Compound; Space group; System; Functional; Remark; Result
monoclinic Cu2HfSe2S; P2_1/m, No. 11; -; PET-MAD-S 1.6 (machine-learned potential); -; formation energy per atom -0.92 eV/atom
orthorhombic europium(II) hydride (EuH2); Pnma, No. 62; (001) slab, d_slab = 10.4 Å; HSE06; -; EA 1.27 eV
Au4Ag5In; C2/m; -; PBEsol; doubtful; N(E) within ~0.2 eV of E_F 0.251 states/eV per atom
MoReS4; Pm; -; HSEsol; -; "calculated lowest direct bandgap 1.186 eV; hole eff. mass (directional harmonic avg.) 0.895 m₀"